Calculated properties

Formula & Space group & Case & Theory & Result \\
\hline
intermetallic Fe$_{2}$Ni$_{5}$Zn & I4/mmm & - & r2SCAN meta-GGA & density of states N(E) averaged over approximately E$_{F}$ ± 0.2 eV 0.678 states/eV per atom; spin polarization near the Fermi level -51.92 %; maximum spin magnetic moment on a single atom 2.966 Bohr magnetons \\
intermetallic Pd$_{7}$Al$_{3}$ & C2/m & (010) biaxial strain, ε = -2.4% & SevenNet-l3i5 (machine-learned potential) & E$_{strain}$ 9.291 meV/atom; mean biaxial stress (tension positive) -4.475 GPa \\